{"compound": "amorphous InGaZnO4 (cooled at 270 K/ps)", "system": "O atom (neighbours Zn at 1.92 Å (which has 4 O), Zn at 1.97 Å (5 O), Zn at 2.07 Å (5 O), In at 2.13 Å (5 O); 2.47 Å from the defect) at interstitial H (charge 0; as H on metal; nearest metals Zn at 1.8 Å, Ga at 2.0 Å, Zn at 2.7 Å, In at 3.1 Å and Ga at 3.1 Å)", "method": "DFT (r2SCAN)", "remark": "a learned potential made the glass; the structure isn't a minimum in HSE06; this form is never the stable one in HSE06", "local s spin magnetization inside the PAW sphere [electrons]": 0.003, "p contribution to the atom's net spin in its projector augmented-wave (PAW) sphere [electrons]": 0.074}